With r2SCAN meta-GGA, we obtain for fcc Ir(111) under a thin melt-quenched Al2O3 layer (layer of 49 atoms per nm², mean of 2 samples, 102 Å² surface cell) (remark: a learned potential made the layer) a mean Ir-Al bond length between added atoms and the substrate of 2.84 Å and a mean Ir-O bond length between added atoms and the substrate of 2.14 Å.